According to DFT-HSE06, LaMoO3 (Pnma) has a volume of 13.1 Å³ per atom. In experiments on CuGaSe2 (I-42d), the band gap is 1.68 eV (chalcopyrite, 300 K). According to DFT-HSE06, chalcopyrite copper gallium diselenide (No. 122) has a computed band gap of 1.35 eV. According to DFT-r2SCAN, Rh₃In₂Sn₂ (No. 12) has a bulk modulus of 99 GPa. According to DFT-r2SCAN, HfTiNi2H6 (Amm2) has a volume of 7.2 Å³ per atom. According to DFT-r2SCAN, PtCu₂ (No. 164) has a computed band gap of 0.00 eV. At the DFT-r2SCAN level, CsCu₃O₂ (No. 164) shows a density of 4.68 g/cm³, an energy above competing phases of -13 meV/atom and a cohesive energy of 3.83 eV/atom. At the r2SCAN+DMFT at 600 K with a fixed double counting, paramagnetic level, Nb₃AlC₂ (No. 194) shows a paramagnet's gap by DMFT of 0.0 eV, a mass enhancement by DMFT of 1.06, an instantaneous local moment by DMFT of 1.687 μB and a lasting local moment by DMFT of 0.06 μB. According to DFT-r2SCAN, the (100) facet of CaCrF₅ (No. 15) has a surface energy of 0.67 J/m². At the derived from G0W0 from HSE06 level, HgCd₃Se₄ (No. 215) shows a widening of HSE06's gap by G0W0 of 0.34 eV. According to DFT-r2SCAN, BaSb₂Se₄ (No. 14) has a shear modulus of 13 GPa and a Young's modulus of 33 GPa. At the the relaxation of a second structure type (r2SCAN+rVV10) level, Al₂SiTe (No. 122) shows a computed change of the functional's gap to the α-NaFeO2-type form of -1.23 eV and a change of volume to the α-NaFeO2-type form of -21.5 %. At the DFT-HSE06 level, Ge₃As₂Se₆ (No. 166) shows a computed band gap of 0.57 eV.